Simulation summary

tantalum disilicide (No. 180), Pt impurity, rich conditions defined by equilibrium with the elemental solids or by vacancy formation energies falling to zero, other intermetallic or compound phases disregarded by optB86b-vdW on r²SCAN geometries (remark: the same calculation in r2SCAN missed its lab check; this route is in doubt) => equilibrium activation energy of diffusion by Ta vacancies, from its most stable site (Ta-rich) 10.37 eV, equilibrium activation energy of diffusion by Ta vacancies, from its most stable site (Si-rich) 6.97 eV
Ta4N3 (I4/mmm), dissolved W, an ordered alloy, rich limits set by the pure elements or spontaneous vacancies, ignoring other compounds by optB86b-vdW on r²SCAN geometries (remark: the same calculation in r2SCAN missed its lab check; this route is in doubt) => equilibrium activation energy of diffusion by Ta vacancies, from its most stable site (Ta-rich) 4.65 eV, equilibrium activation energy of diffusion by Ta vacancies, from its most stable site (N-rich) 3.85 eV